Calculated properties

A P dopant on a N site in Ta3Ga2N (space group P4132) (x_P = 25%) was studied in rev-vdW-DF2 (remark: doubtful: the average over energy may be far from the value at the Fermi level itself, and can even change the other way), where its electronic DOS in a window of about ±0.4 eV centered on the Fermi energy equals 0.433 states/eV per atom.

Within DFT-HSE06, an ultrathin sheet of Tl4ZrSe4 (space group C2/m) (2-layer-thick film) is found to have a calculated minimum direct band gap of 1.701 eV.

Within DFT-r2SCAN, the (001) surface of Mn5Ga6 (space group Immm) (11.8 Å film) is found to have an average nearest-neighbor distance of 2.600 Å, a distance between the top and bottom atomic planes of the slab of 10.95 Å and a minimum interatomic distance of 2.554 Å.

Within DFT-PBEsol, the (100) surface of Cu2GeSeTe2 (space group Imm2) (4.2 Å film) is found to have an electron affinity χ of 4.06 eV.

A neutral Rh antisite on the Ta site (next to 8 Rh and 4 Ta) in Ta3IrRh2 (space group P4/mmm) (simulation box of 24 atoms) was studied in DFT-HSE06, where its electronic DOS in a window of about ±0.4 eV centered on the Fermi energy equals 0.609 states/eV per atom.

LaZrSbO6 (space group P312) was studied in r²SCAN+D3(BJ)-ATM, where its mean atomic volume equals 14.4 Å³ per atom.

Ca2PdCuAl4 (space group Amm2) was studied in HISS, where its calculated band gap equals 0.00 eV.

Within SevenNet-0 (machine-learned potential), FeRh2Al3 (space group P4/mmm) is found to have a bulk elastic modulus of 156 GPa.

A neutral Sr antisite on the Mg site in Sr3MgAl8 (space group R3m) (48-site supercell, all Δμ = 0 relative to the elemental phases) was studied in DFT-PBEsol, where its defect formation enthalpy ΔHf equals -1.05 eV.

Within DFT-r2SCAN, an ultrathin sheet of NbWSSe3 (space group Pmn21) (number of layers: 1) is found to have an electronic DOS in a window of about ±0.2 eV centered on the Fermi energy of 0.419 states/eV per atom.

A neutral vacant Zn site (site 1 of 4) in Zr3PdZn8 (space group Cm) (36-site supercell, all Δμ = 0 relative to the elemental phases) was studied in r²SCAN+SOC (remark: doubtful: it includes the strain energy of another functional's geometry), where its defect formation enthalpy ΔHf equals 0.97 eV.

A neutral vacant Pt site in FeIr6Pt (space group P4/mmm) (simulation box of 32 atoms) was studied in DFT (LDA) (remark: doubtful), where its net spin magnetization integrated over the cell equals 7.341 μB.

Within DFT-r2SCAN, MnNb2S6 (space group C2/m) (remark: not the ground state) is found to have an electronic DOS in a window of about ±0.2 eV centered on the Fermi energy of 0.268 states/eV per atom, a spin polarisation near the Fermi level of -60.96 % and a maximum local spin moment of 3.236 μB.

Within DFT-HSE06, the TiTaNb2C3 (11-20) surface (space group R3m) (film thickness 7.8 Å) is found to have a calculated band gap of 0.00 eV.

A neutral vacant C site (next to 1 Hf and 5 Nb) in HfNb5C4 (space group P-1) (simulation box of 30 atoms) was studied in DFT-r2SCAN, where its electronic DOS in a window of about ±0.4 eV centered on the Fermi energy equals 0.498 states/eV per atom.

SrCrF6 (space group R-3m) was studied in MS0 (remark: doubtful: it includes the strain energy of another functional's geometry), where its formation energy per atom equals -3.10 eV/atom.